[r²SCAN+U] LiCu2CoO4 (space group P2/m, no. 10): formation energy = -1.17 eV per atom